DFT results

compound; space group; system; functional; remark; result
SiOₓ (amorphous, x = 1.5, cell formula Si44O66); -; one N2 molecule, at one cell's bottleneck, in a ring of 7 Si and 7 O atoms, centred 2.27 Å from the nearest atom of the undisturbed glass, closest contact N to O 2.54 Å; rev-vdW-DF2 on r²SCAN+rVV10 geometries; "not checked against measurements; the glass is a bond-switching model; the top is approximate, as no saddle converged"; permeation barrier (highest point on the lowest-barrier path through the glass, relative to the free gas) 1.03 eV
m-HfO2; -; substitutional niobium on the hafnium site adjacent to substitutional carbon on the oxygen site, charge -2, spin 1/2, on the O site with 4 Hf at a mean 2.20 Å, about C1 symmetry, nucleus: Hf with 6 O at 2.08 to 2.29 Å and 1 C at 2.17 Å, 3.88 Å from the atom with the most spin; PBEsol on HSE06 geometries; "hardly checked against measurements for such a metal; the isotropic part lacks core polarization"; "Hf-177 isotropic HFCC 13.6 MHz; dipolar ¹⁷⁷Hf hyperfine coupling constant T (A∥ = a_iso + 2T) 0.78 MHz"
ordered Hf0.5Zr0.5O2; #7; hafnium vacancy, net magnetization 0 μB (q = -2), 1 μB (q = -3), metastable geometry for q = -3; hybrid DFT (HSE06); "a lower electronic state was found; one charge is never the lowest (negative U); one vibration describes it poorly; the host also self-traps holes; such barriers missed their lab check, and real ones can be far lower"; classical hole-capture energy barrier from the crossing of the configuration-coordinate curves, initial charge -3 0.39 eV
zircon-type HfSiO4; -; substitutional cobalt on the hafnium site, charge -3, spin 1, about C2v symmetry, nucleus: Hf with 8 O at 2.00 to 2.36 Å, 3.4 Å from the atom with the most spin, mean of 2 alike; hybrid DFT (HSE06); "hardly checked against measurements for such a metal; the isotropic part lacks core polarization"; "Hf-177 isotropic HFCC -0.91 MHz; dipolar ¹⁷⁷Hf hyperfine coupling constant T (A∥ = a_iso + 2T) 0.13 MHz"
Si(111) surface with each topmost Si atom capped by one OH; -; "C atom (in CH3; bonded to 3 H, and to Si of the surface) of reacted InMe3 (split into C2H7InO (with OH from the slab, with no bond to the surface) and CH3 (on Si)), 0.87 nm⁻² coverage"; r²SCAN+rVV10; "an idealized termination; other products may be lower"; "length of the shortest carbon–hydrogen bond 1.09 Å; max. C-H bond distance 1.10 Å; C–Si bond length to the surface 1.90 Å; z − z(top heavy atom of the adsorbate-free surface) 0.3 Å"
the reaction Ni(Cp)* + H* → Ni* + CpH* on Al-terminated NiAl(100); -; -; harmonic transition-state theory on r²SCAN+rVV10//rev-vdW-DF2; "the same calculation in rev-vdW-DF2 missed its lab check on barriers; the saddle is only one stage's, and another may be higher; DFT didn't follow the whole path"; "log10 k_fwd (s⁻¹ per site, unit coverages) at 200 °C -10.1; log10 k_fwd (s⁻¹ per site, unit coverages) at 300 °C -6.6; log10 k_fwd (s⁻¹ per site, unit coverages) at 400 °C -4.0; log₁₀(k_−1/s⁻¹), reverse step, per site with θ = 1 for each reacting adsorbate, T = 300 °C 0.1"
elementary step CoCl2* → CoCl* + Cl* on the Si termination of CoSi2(111) at 6.3 nm⁻² I precoverage; -; supercell area of 1.12 nm²; harmonic transition-state theory on rev-vdW-DF2; "this method missed its lab check on clean surfaces' barriers; the layer has a lower arrangement that the search missed; the saddle has no imaginary mode on a rigid slab; counts from the reactant's rearranged layer; the top may be too high, as its layer is in a higher form than the reactant's"; "log₁₀(k_−1/s⁻¹), reverse step, per site with θ = 1 for each reacting adsorbate, T = 300 °C 1.1; log10 of the reactive sticking probability at 300 °C, assuming no blocking by the layer 0.0"
hexagonal La2O3; P-3m1; Y on La's site next to a vacancy of O, in its lowest form at each charge; DFT (r2SCAN); "the supercell may bias an open shell's anisotropy; not checked against measurements"; "change in formation energy per unit tensile biaxial strain in the (001) plane for charge state +1 with the Fermi level at the valence band maximum 34 meV/%; lowest slope of formation energy vs. tensile strain among defect orientations, uniaxial stress along [100], charge +1, Fermi level at the valence band maximum 1 meV/%; upper limit over orientations of the formation energy vs. tensile strain slope, uniaxial stress along [100], charge +1, Fermi energy at the valence band edge 17 meV/%"
activated complex of the gas-phase reaction in which Si2Cl6 silylates GeH4 to yield GeH3SiCl3 and SiHCl3; -; on the singlet potential energy surface; ωB97X-D3(BJ); -; "Si···H separation in the nascent bond 1.53 Å; Si–H Mayer bond order (forming bond) 0.62"
monoclinic Ga2O3; -; hydrogen interstitial defect adjacent to substitutional titanium on the gallium site, Ga sublattice position coordinated by 6 O atoms, mean separation 2.00 Å, total spin magnetization 0 μB (charge state +2), 1 μB (charge state +1), metastable state of the +1 defect; HISS; "the pair isn't bound at some charges; the host also self-traps holes; such barriers missed their lab check, and real ones can be far lower"; "classical hole-capture energy barrier from the crossing of the configuration-coordinate curves, initial charge +1 1.22 eV; E_b (Marcus), hole capture, q = +1 1.05 eV"
CH3O on C6H6/Mo(110) at a precoverage of 1.7 C6H6/nm²; -; supercell area of 1.75 nm²; rev-vdW-DF2; "this method missed its lab check on clean surfaces; the clean surface's cell may differ in width"; ΔE_ads relative to the clean surface (positive = weaker adsorption) 0.13 eV
cubic Y2O3; #206; substitutional fluorine on the oxygen site, net magnetization 1 μB (q = 0), 0 μB (q = -1), metastable geometry for q = 0; hybrid DFT (HSE06); it has rearranged away from the named sites; "mass-weighted displacement ΔQ between charge states 0 and -1 1.98 amu^½ Å; maximum ionic displacement between the 0 and -1 charge states 0.17 Å"